First-principles data

## orthorhombic strontium copper oxide Sr3Cu2O5(112) surface (space group Immm), SrO-terminated, with Cu beneath, from the bulk band edges
r²SCAN results
E_vac − E_CBM: 2.55 eV

## Al4CON2 (space group I-42m), (101) surface, ending in half a plane of O over Al, from the bulk band edges
HSE results
E_vac − E_CBM: 2.85 eV

## TiCl3 (space group C2/c), (001) surface, ending in 3 Cl over 2 Ti, pattern: 1 of 2 that end so, from the bulk band edges
r2SCAN+U+rVV10 results
E_vac − E_CBM: 4.94 eV

## triclinic strontium chromium oxide Sr2Cr3O8(001) surface (space group P-1), Sr-terminated, with 4 O beneath, from the bulk band edges
HSE results
E_vac − E_CBM: 0.80 eV

## tetragonal YNbO4 (space group I41/a), (101) surface, ending in YO over O, O, Nb, O, O, Nb, O, O, YO and O, from the bulk band edges
HSE results
E_vac − E_CBM: 1.05 eV

## rhombohedral bismuth scandate(10-10) surface (space group R3c), O-terminated, with BiSc beneath, from the bulk band edges
HSE results
E_vac − E_CBM: 2.13 eV

## monoclinic Ag2TeSeS2(010) surface (space group Cc), S-terminated, with Ag beneath, from the bulk band edges
r2SCAN+rVV10 results
E_vac − E_CBM: 4.61 eV

## orthorhombic CoCl2·H2O(010) surface (space group Pna21), H-terminated, with O beneath, from the bulk band edges
r2SCAN+U+rVV10 results
E_vac − E_CBM: 4.55 eV

## NiRuF6 (space group R-3), (01-12) surface, ending in half a plane of F over 2 F, NiRu, 2 F, 2 F and 2 F, from the bulk band edges
HSE results
E_vac − E_CBM: 6.41 eV

## double perovskite Sr2NdBiO6(11-3) surface, terminated by O (out of 3 O), with 2 O (out of 3 O) and O beneath, from the bulk band edges
r²SCAN results
remark: 4f levels left out
E_vac − E_CBM: 3.43 eV

## rhombohedral magnesium rhodium fluoride MgRhF6(01-12) surface (space group R-3), terminated by a half layer of F, with 2 F and MgRh beneath, from the bulk band edges
r²SCAN results
E_vac − E_CBM: 7.92 eV

## trigonal BaIrSbO6(10-11) surface (space group P312), terminated by 2 O, with Ir beneath, from the bulk band edges
HSE results
E_vac − E_CBM: 5.03 eV

## rhombohedral hafnium ruthenium antimonide Hf2Ru3Sb2(01-12) surface (space group R3m), terminated by a half layer of Ru, with 2 Hf beneath, from the bulk band edges
r²SCAN results
E_vac − E_CBM: 2.85 eV

## samsonite (Ag4MnSb2S6), (001) facet, S-terminated, with Sb beneath, from the bulk band edges
HSE results
E_vac − E_CBM: 3.82 eV

## BaRuO4 (space group P21/c), (010) surface, ending in half a plane of O over O, BaRuO, O, O, BaRuO, O, 2 O and O, from the bulk band edges
HSE results
E_vac − E_CBM: 3.74 eV

## chalcopyrite AgGaSe2 (space group I-42d), (101) surface, ending in Ag over Se, from the bulk band edges
HSE results
E_vac − E_CBM: 4.40 eV

## RbCrI3 (space group C2/c), (110) surface, ending in RbI over Rb, from the bulk band edges
HSE results
E_vac − E_CBM: 2.90 eV

## tetragonal zinc beryllium telluride ZnBeTe2(101) surface (space group I-42d), terminated by a half layer of Zn, with Te beneath, from the bulk band edges
r2SCAN+rVV10 results
E_vac − E_CBM: 3.08 eV

## m-hafnia(001) surface, O-terminated, with O and Hf beneath, from the bulk band edges
r²SCAN results
E_vac − E_CBM: 3.06 eV
expt.: HfO2 (phase not stated): electron affinity 2.5 eV

## monoclinic manganous phosphate(10-4) surface (space group P21/c), O-terminated, with O beneath, from the bulk band edges
r2SCAN+U results
E_vac − E_CBM: 3.27 eV

## Ba2LaFe3O9 (space group P-3m1), (10-11) surface, ending in half a plane of FeO2 over LaO, FeO2 and BaO, from the bulk band edges
r²SCAN results
E_vac − E_CBM: 4.31 eV

## trigonal calcium magnesium antimonide CaMg2Sb2(10-12) surface (space group P-3m1), Sb-terminated, with Mg beneath, from the bulk band edges
HSE results
E_vac − E_CBM: 3.21 eV

## orthorhombic bismuth gallium sulfide Bi3GaS6(010) surface (space group Cmc21), terminated by 2 S, with S and 3 Bi beneath, from the bulk band edges
r2SCAN+rVV10 results
E_vac − E_CBM: 4.67 eV

## orthorhombic strontium lanthanum copper selenide SrLaCuSe3(010) surface (space group Cmcm), terminated by a half layer of Sr, with 2 Se beneath, from the bulk band edges
HSE results
E_vac − E_CBM: 1.87 eV

## CdGeAsP (space group I212121), (011) surface, ending in half a plane of As over Cd, from the bulk band edges
r²SCAN results
E_vac − E_CBM: 3.95 eV

## Sr3Ga2P4 (space group C2/c), (110) surface, ending in GaP over Sr, from the bulk band edges
r²SCAN results
E_vac − E_CBM: 2.31 eV

## monoclinic sodium gallium sulfide Na3GaS3(100) surface (space group P21/c), S-terminated, with Na beneath, from the bulk band edges
HSE results
E_vac − E_CBM: 1.88 eV

## trigonal strontium cadmium antimonide SrCd2Sb2(10-11) surface (space group P-3m1), Cd-terminated, with Sb beneath, from the bulk band edges
HSE results
E_vac − E_CBM: 3.29 eV

## spinel nickel germanate(100) surface, terminated by a half layer of Ni2O4, with Ge beneath, from the bulk band edges
r2SCAN+U results
E_vac − E_CBM: 4.69 eV

## CsN3O4 (space group Pca21), (110) surface, ending in NO over O, half a plane of N4O2 and Cs, from the bulk band edges
HSE results
E_vac − E_CBM: 3.71 eV

## orthorhombic Zr2SeS3(001) surface (space group Pmn21), terminated by 2 S, with 2 Zr beneath, from the bulk band edges
r2SCAN+rVV10 results
E_vac − E_CBM: 5.18 eV

## RhSnS (space group P21/c), (010) surface, ending in SnS over Rh, from the bulk band edges
HSE results
E_vac − E_CBM: 4.54 eV